Calculated properties

Calculations on O at the Σ13(510)[001] symmetric tilt GB in bcc Mo (interstitial, 3.95 solute atoms per nm²) with r2SCAN (remark: the solute changed the boundary's structure) yield a minimum O-Mo internuclear distance of 2.02 Å, a q_Bader(O solute) of -1.23 e and an increase in normal expansion over the pure, solute-free grain boundary of 0.16 Å.